DFT results

KSr4(BO3)3 (Ama2) was studied in r²SCAN (remark: signs depend on the cell's orientation), where its piezoelectric stress coefficient (e15) equals 0.03 C/m², its piezoelectric stress coefficient (e24) equals -0.16 C/m², its piezoelectric stress coefficient (e31) equals -0.08 C/m², its piezoelectric stress coefficient (e32) equals 0.03 C/m² and its piezoelectric stress coefficient (e33) equals 0.15 C/m².